## CoPd [P-6m2, hexagonal]
WC results
N(E) within ~0.2 eV of EF: 1.005 states/eV per atom
average Fermi velocity: 3.399 10⁵ m/s
spin polarization near EF: -73.07 %
largest atomic spin magnetic moment: 1.919 μ_B
measured: CoPd (phase not stated): ordered moment = 2 μB (for Co, neutron diffraction)

## ordered Cd0.5Hg0.5Se [R3m, rhombohedral], (0001) biaxial strain, ε = -3%
Stillinger-Weber (force field) results
mean atomic volume: 26.8 Å3/atom

## Ag (silver) [Fm-3m, cubic]
PBE+SOC results
average Fermi velocity: 14.15 10⁵ m/s

## CuZr [Cm, monoclinic]
MACE-MPA-0 (machine-learned potential) results
ΔHf: -0.14 eV/atom

## IrCuAl6 [P-6m2, hexagonal], pressure: 3 GPa
DFT (PBE) results
mean atomic volume: 15.2 Å3/atom

## TiO2 (titanium dioxide) [P3221, trigonal]
DFT-LDA results
orientationally averaged effective hole mass (harmonic average): 1.950 m0
measured: TiO2 (anatase, I41/amd): hole mass = 0.8 m_e (298 K)

## TaNb2VN4 [R3m, rhombohedral]
revPBE results
mean atomic volume: 10.5 Å3/atom

## WAg [R-3m, rhombohedral]
SCAN results
N(E) within ~0.2 eV of EF: 0.626 states/eV per atom
average Fermi velocity: 6.276 10⁵ m/s

## TaNb2N3 [P-6m2]
PET-OMat-S (machine-learned potential) results
VRH shear modulus G: 215.7 GPa
VRH Young's modulus: 530.3 GPa
elastic stiffness constant C11: 601.2 GPa
elastic stiffness constant C12: 188.0 GPa
elastic stiffness constant C13: 151.4 GPa
elastic stiffness constant C33: 763.9 GPa

## ordered Al0.75Ga0.25N [P3m1, trigonal], pressure: 1.5 GPa
DFT (PBE) results
mean atomic volume: 10.8 Å3/atom

## NaNbO3 [R3m], +2.4% biaxial strain in the (0001) plane
DFT (r2SCAN) results
remark: doubtful
⟨dNN⟩: 2.022 Å
distance from oxygen to the closest atom in its first coordination shell: 1.890 Å
first-shell O bond distance (max.): 2.126 Å
strain perpendicular to the (0001) plane: -1.996 %

## HfTi2SiO8 [P2/m, monoclinic]
DFT (PBEsol) results
mean atomic volume: 10.2 Å3/atom

## In5AlBi6 [P-4m2]
DFT-LDA results
remark: doubtful
N(E) within ~0.4 eV of EF: 0.220 states/eV per atom

## TiAl3-type TaGa3
DFT (PBE) results
remark: without LO-TO splitting
top zone-centre optical mode: 229 cm^-1

## Ag3Ga5 [Amm2]
DFT (PBE) results
remark: doubtful
N(E) within ~0.2 eV of EF: 0.303 states/eV per atom

## Al2S3 (aluminum sulfide) [R-3c, rhombohedral], (0001) biaxial strain, ε = -3%
HSE06@PBE results
theoretical E_gap: 3.14 eV
measured: unstrained Al2S3 (α, P61): band gap = 4.1 eV (300 K)

## ilmenite-type magnesium metagermanate [R-3, rhombohedral]
RPBE results
remark: doubtful: it includes the strain energy of another functional's geometry
ΔHf: -1.92 eV/atom
measured: MgGeO3 (phase not stated): formation enthalpy = -1208.3 kJ/mol (298 K)

## HfSSe [P3m1, trigonal], pressure: 1 GPa
PBE+D3(BJ) results
remark: without LO-TO splitting
top zone-centre optical mode: 308 cm^-1

## 2H-SiC [P63mc]
DFT (PBE) results
ρ_calc: 3.171 g/cc
⟨dNN⟩: 1.893 Å
lattice parameter a: 3.092 Å
c lattice constant: 5.074 Å
mean distance d_avg of the 4 nearest atoms from the C site: 1.896 Å
measured: density = 3.2 g/cm³ (2H wurtzite, single crystal, X-ray density, X-ray diffraction), a = 3.081, c = 5.037 Å (2H, 300 K)

## ordered CdSe0.5Te0.5 [P3m1, trigonal]
DFT-LDA results
lowest q = 0 optical phonon frequency ν_opt (minus sign if imaginary): 29.45 cm^-1

## LaLuAl2O6 [P4/mmm, tetragonal]
DFT (PBEsol) results
remark: doubtful
orientationally averaged effective hole mass (harmonic average): 0.844 m0

## Se5Te [C2, monoclinic], (010) biaxial strain, ε = -3%
DFT-LDA results
elastic strain energy: 13.61 meV per atom
direction-averaged in-plane stress σip (positive for tension): -3.000 GPa

## HfMoN2 [P-6m2, hexagonal], (11-20) biaxial strain, ε = +1.5%
optB88-vdW results
N(E) within ~0.2 eV of EF: 0.649 states/eV per atom
elastic strain energy: 7.761 meV per atom
direction-averaged in-plane stress σip (positive for tension): 7.377 GPa

## CrMnPt2Cd2 [R3m, rhombohedral]
PET-OMat-S (machine-learned potential) results
remark: not the ground state
bulk modulus K: 110 GPa

## InAlN2 [R3m]
WC results
mean atomic volume: 13.1 Å3/atom

## KNaGeAs2 [Ima2]
PET-OMAD-S+D3(BJ) (machine-learned potential) results
ΔHf: -0.30 eV/atom

## ordered Zr0.125Ti0.875N [P2/m, monoclinic], uniaxially strained by +3.6% along [001]
GFN1-xTB (tight binding) results
mean atomic volume: 9.4 Å3/atom

## WTiO4 [Cmmm, orthorhombic], (100) biaxial strain, ε = -0.5%
DFT (PBEsol) results
N(E) within ~0.2 eV of EF: 0.579 states/eV per atom
elastic strain energy: 0.996 meV per atom
direction-averaged in-plane stress σip (positive for tension): -3.021 GPa

## LiNbO3-type magnesium metastannate, uniaxially strained by -2% along [0001]
rigid-ion Morse (force field) results
elastic strain energy: 3.176 meV per atom
uniaxial tensile stress (negative in compression): -4.480 GPa

## ThCr2Si2-type LaPd2As2
DFT (PBE) results
mean atomic volume: 19.9 Å3/atom

## CO2 (carbon dioxide) [P6222, hexagonal], pressure: 9 GPa
DFT (r2SCAN) results
ΔV/V: -3.189 %

## NbTi3O8 [C2/m, monoclinic], (001) biaxial strain, ε = +2.4%
DFT (PBEsol) results
lattice parameter a: 9.537 Å
lattice parameter b: 6.067 Å
c lattice constant: 4.514 Å
ρ_calc: 4.635 g/cc
⟨dNN⟩: 1.985 Å
distance from niobium to the closest atom in its first coordination shell: 2.000 Å